* amorphous Hf51Sr34La15 oxide: r²SCAN+rVV10 (remark: a learned potential made the glass) ion-clamped dielectric constant 3.78, static dielectric constant ε0 18.5
* melt-quenched amorphous Si–N–O (74 at.% Si, 17 at.% N and 9 at.% O, ρ = 2.383 g/cm³): r²SCAN+rVV10 (remark: a learned potential made the glass) ion-clamped dielectric constant 11.8, static dielectric constant ε0 14.8
* amorphous Ge34As30Te22Se14: r²SCAN+rVV10 (remark: a learned potential made the glass) ion-clamped dielectric constant 15.3, static dielectric constant ε0 23.4
* amorphous Ti84Te16 oxide: r²SCAN+rVV10 (remark: a learned potential made the glass) ion-clamped dielectric constant 5.37, static dielectric constant ε0 27.7
* amorphous Nb73Ge27 oxide: r²SCAN+rVV10 (remark: a learned potential made the glass) ion-clamped dielectric constant 3.86, static dielectric constant ε0 17.9
* amorphous Hf68Zr23Al9 oxide: r²SCAN+rVV10 (remark: a learned potential made the glass) ion-clamped dielectric constant 4.32, static dielectric constant ε0 19.2
* melt-quenched amorphous CaO-Al2O3-SiO2-MgO (27.1 mol% Al2O3, 7.9 mol% SiO2 and 6.9 mol% MgO, balance CaO): r²SCAN+rVV10 (remark: a learned potential made the glass) ion-clamped dielectric constant 2.86, static dielectric constant ε0 10.7
* melt-quenched amorphous NbTaTiOx (Nb:Ta:Ti = 69:18:13): r²SCAN+rVV10 (remark: a learned potential made the glass; the cells have voids) ion-clamped dielectric constant 4.54, static dielectric constant ε0 24.8
* melt-quenched amorphous SnGaWOx (Sn:Ga:W = 60:31:9): r²SCAN+rVV10 (remark: a learned potential made the glass) ion-clamped dielectric constant 4.17, static dielectric constant ε0 14.8
* amorphous Hf45Zr23Si18Al14 oxynitride with 23% N: r²SCAN+rVV10 (remark: a learned potential made the glass) ion-clamped dielectric constant 4.55, static dielectric constant ε0 18.6
* melt-quenched amorphous TaZrHfOx (Ta:Zr:Hf = 39:38:23): r²SCAN+rVV10 (remark: a learned potential made the glass) ion-clamped dielectric constant 4.55, static dielectric constant ε0 22.0
* melt-quenched amorphous Sb–S (46 at.% Sb and 54 at.% S): r²SCAN+rVV10 (remark: a learned potential made the glass) ion-clamped dielectric constant 9.41, static dielectric constant ε0 21.2
* amorphous Ga50Si30W20 oxide: r²SCAN+rVV10 (remark: a learned potential made the glass) ion-clamped dielectric constant 2.87, static dielectric constant ε0 7.50
* melt-quenched amorphous AlLiSrOx (Al:Li:Sr = 61:20:19): r²SCAN+rVV10 (remark: a learned potential made the glass) ion-clamped dielectric constant 2.76, static dielectric constant ε0 9.17
* melt-quenched amorphous hafnium silicon oxide (Hf0.82Si0.18O2): r²SCAN+rVV10 (remark: a learned potential made the glass) ion-clamped dielectric constant 3.95, static dielectric constant ε0 15.5
* melt-quenched amorphous Ge–Sb–Te–Se (22 at.% Ge, 20 at.% Sb, 33 at.% Te and 25 at.% Se): r²SCAN+rVV10 (remark: a learned potential made the glass) ion-clamped dielectric constant 14.9, static dielectric constant ε0 34.6